Calculated properties

| Crystal | Space group | Functional | Average electron effective mass [m0] |
|---|---|---|---|
| rhombohedral Rb2AuCl | R3m | r²SCAN | 0.45 |